| crystal | symmetry | case | theory | QTAIM atomic charge q(Ni) [e] | local magnetic moment on Ni [μB] | trace of the relaxation volume tensor [Å3] | d$_{min}$(Ni-N) [angstrom] | d$_{min}$(Ni-Mo) [angstrom] |
|---|---|---|---|---|---|---|---|---|
| MoN (molybdenum mononitride) | Pnma, No. 62 | Ni$_{Mo}$ | r²SCAN | 0.94 | 1.27 | -2.2 | 2.13 | 2.76 |